At the rev-vdW-DF2 level, the band of the O-H stretch of hydrogen-bonded OH bonded to Si (one mode per cell) at the reacting site after the step O-MoCl4* + H2O → O-MoCl3(OH)* + HCl (earlier: MoCl5 binds at O-H and loses Cl as HCl) on SiO₂(101) (α-cristobalite, 4.9 single silanols/nm²) (slab model with a cell area of 1.6 nm²) (remark: such values missed their lab check in r2SCAN+rVV10; the product may have lower forms) shows a harmonic wavenumber of 3491 cm-1.